DFT results

ZrTa6C7 in C2/m; r2SCAN; density of states within about 0.4 eV of the Fermi level: 0.290 states/eV per atom
Sn2Au7Cs4 in R-3m; PBE; density of states within about 0.4 eV of the Fermi level: 0.239 states/eV per atom